Calculated properties

Formula  Space group  System  Theory  Result
ordered K$_{0.5}$Rb$_{1.5}$PtH$_{2}$  P$\bar{4}$m2, no. 115  -1.6% [100] uniaxial strain  HSE06  theoretical bandgap energy 2.82 eV
Ra$_{2}$NaO$_{6}$Br  Fm$\bar{3}$m, no. 225  biaxially strained by -1.5% in the (001) plane  HSE06  density ρ 7.569 g/cm³; mean nearest-neighbour distance 2.063 Å; shortest O–neighbor distance in the first coordination shell 1.776 Å; maximum first-shell O–neighbour separation r$_{max}$ 1.786 Å
Cu2In2SeSTe2  C2  -  vdW-DF3-opt1  enthalpy of formation -0.32 eV atom⁻¹
Pb2Sb2O4BrCl  Amm2  -  MACE-MPA-0 (machine-learned potential)  transverse sound velocity v$_{t}$ of the polycrystalline aggregate 1.727 km/s; θ$_{D}$ from elastic constants 210.5 K